Calculated properties

the gas-phase dissociative ionization e⁻ + Nb(O)HEt2 → Nb(O)HEt⁺ + C2H5 + 2 e⁻; CCSD(T)//ωB97X-D3(BJ) (remark: not checked against measurements; some of this molecule's thresholds have a large triples correction); thermodynamic energy threshold E_thr at 0 K 10.00 eV
clean rutile SnO2(110), ordered monolayer of the phosphonic acid C7H9O3P (R-PO(OH)2 → RPO3H* + H*, R = benzyl, H* on a surface anion), packing density 4.66 molecules/nm², 2 per supercell; optB88-vdW on rev-vdW-DF2 geometries (remark: not checked against measurements; sensitive to the slab's thickness; not every molecule is bonded to the surface; a proton has passed between the heads, so the equation gives their average form); grafting energy per molecule from the vapour onto the ungrafted surface (favourable when negative) -3.12 eV
HfO4Zr [Pc, monoclinic], silicon on the hafnium site adjacent to strontium on the hafnium site, spin-1/2 center of approximate C1 symmetry in the -1 charge state, polar o-phase, Hf and Zr ordered on alternate (001) planes; hybrid DFT (HSE06) (remark: this charge is never the stable one); sum of Hf atomic spin populations -0.01 electrons; sum of O atomic spin populations 1.02 electrons; sum of Si atomic spin populations 0.00 electrons; sum of Sr atomic spin populations 0.01 electrons; sum of Zr atomic spin populations -0.01 electrons
MgSe4Zn3 [P-43m, cubic], tantalum on the zinc site, alloy with an ordered atomic arrangement; hybrid DFT (HSE06); no-phonon line energy for electron trapping by the defect in charge state +2 1.54 eV; lattice relaxation energy for electron capture by the +2 charge state 0.31 eV; average phonon energy for electron capture in charge state +2 28 meV; Huang–Rhys factor S (lower bound, electron capture, q = +2) 11.2; classical ΔE_b for nonradiative electron capture at charge +2 1.22 eV; PL peak position for radiative electron capture by the +2 charge state 1.23 eV
hexagonal La2O3 [P-3m1, trigonal], carbon on the oxygen site, N↑ − N↓ equivalent to 0 μB at q = +4 and 1 μB at q = +3, higher-lying local minimum at q = +4; hybrid DFT (HSE06) (remark: one charge is never the lowest (negative U); from an extrapolated curve; such barriers missed their lab check, and real ones can be far lower); classical thermal barrier for electron capture from the 1D configuration-coordinate model, starting charge state +4 0.41 eV
chlorine substituting for oxygen in amorphous indium gallium zinc oxide (In:Ga:Zn = 3:1:1), E_F = CBM, chemical-potential references ½Cl2, ½O2; HISS (remark: a learned potential made the glass; not checked against measurements; some sites trap no further electrons); site-to-site standard deviation of the formation energy in charge state +1 0.82 eV
reaction Si2H6* → SiH3SiH2* + H* on Si-terminated C54-TiSi2(111) precovered with 3.9 (Cp) per nm², 1.82 nm² surface supercell; optB88-vdW//rev-vdW-DF2 (remark: the same calculation in rev-vdW-DF2 missed its lab check on clean surfaces' barriers; the layer has a lower arrangement that the search missed; the saddle has no imaginary mode on a rigid slab; getting through the layer probably has a higher barrier); forward barrier E_a,fwd, referenced to the adsorbed reactant 0.92 eV; E_TS relative to the gas-phase reactant 0.45 eV
the gas-phase ligand exchange HfH3I + BH3 → HfH4 + BH2I; collision-limit rate theory on ωB97M-V//ωB97X-D3(BJ) (remark: not checked against measurements; no saddle was found, and the real rate may be far lower; the pair may be trapped as a complex); common logarithm of an upper bound on the high-pressure-limit reaction probability per collision at 100 °C -18.4; common logarithm of an upper bound on the high-pressure-limit reaction probability per collision at 200 °C -14.6; common logarithm of an upper bound on the high-pressure-limit reaction probability per collision at 300 °C -12.1; common logarithm of an upper bound on the high-pressure-limit reaction probability per collision at 400 °C -10.4
the gas-phase abstraction Cu(acac)2 + O → Cu(CH3C(O)CHC(CH2)O)(acac) + OH, acac: acetylacetonate; ωB97X-D3(BJ); bond length r(C–H) (reactant 1, reacting bond) 1.10 Å; MBO of the reacting C–H bond in reactant 1 0.95; Hirshfeld stockholder charge of the first reactant's copper atom 0.65 e; q_Hirshfeld(C) at the reaction site in the first reactant -0.11 e
Ru(0001) slab with an ordered (2×2) overlayer of O adatoms in threefold hcp positions (¼ monolayer), F atom (bonded to 2 Ru of the surface) of reacted hexafluorobutadiene (split into F (on Ru) and C4F5 (on O and Ru)), coverage 0.99 × 10¹⁴ cm⁻²; RPBE ΔSCF on r2SCAN+rVV10 geometries (remark: not checked against measurements; other products may be lower); E_B(F 1s) plus adsorbate-free surface work function, minus E_B of F bonded to C in gaseous C4F6 (F–C 1.31 Å) -6.66 eV
Al_Ga-F complex near the a-Al2O3/a-InGaZnO4 interface, 2.2 Å from interface 1 on the amorphous InGaZnO4 side; TASK (remark: one site in one model; one charge is only metastable; the glass itself may hold the carrier; involves a charge at which the stack's own anions bond to each other; an unsure charge correction; the same calculation in HSE06 missed its lab check); thermodynamic charge-state transition energy (+1/-1) measured from the valence band top of amorphous InGaZnO4 -0.27 eV
c-BN, iron on the boron site, q = -2, S = 3/2, without phonon–carrier scattering, n_def = 1×10²⁰ cm⁻³; r2SCAN + T-matrix and Boltzmann transport (remark: this method missed its lab check on dopants that give free carriers; leaves out scattering by the defect's spin or reorientation); average defect scattering rate of 3 THz phonons from mass contrast alone 0.34 ns⁻¹; average defect scattering rate of 4 THz phonons from mass contrast alone 1.3 ns⁻¹; average defect scattering rate of 6 THz phonons from mass contrast alone 12 ns⁻¹; average defect scattering rate of 8 THz phonons from mass contrast alone 120 ns⁻¹; average defect scattering rate of 12 THz phonons from mass contrast alone 160 ns⁻¹; average defect scattering rate of 16 THz phonons from mass contrast alone 69 ns⁻¹